* 21R-silicon carbide, B replacing C (B_C) (site 1 of 7), 4.76% B-doped: GFN1-xTB (tight binding) calculated maximum gap around the Fermi energy 1.746 eV, calculated HOMO-LUMO gap 0.000 eV; vs experimental value: undoped SiC (21R, R3m): band gap 2.86 eV (4.2 K, indirect, exciton gap (exciton binding energy not added))
* CaGaGeH [P3m1]: HSE06@PBE calculated E_g (direct) 1.338 eV
* Al₂O₃ (aluminum oxide), (0001)-oriented film, thickness ≈ 9 Å, In substituted for the outermost Al: GGA-PBE ionization potential (IP) 4.52 eV
* SnSi5C6 [P3m1], N substituting for C (site 6 of 6), 1 in 24: HSE calculated HOMO-LUMO gap 0.000 eV